aqueous [WO2(C3H2O4)2]²⁻ (distorted octahedral, singlet, ligand bound by 4 carboxyl O; ligand, in any protonation state: malonate) was studied in ωB97M-V/SMD//B3LYP-D4 with no outer waters, where its intrinsic atomic orbital partial charge on tungsten equals 2.03 e, its mean intrinsic atomic orbital charge per malonate ligand equals -1.30 e and its avg. O(oxo) IAO charge equals -0.71 e.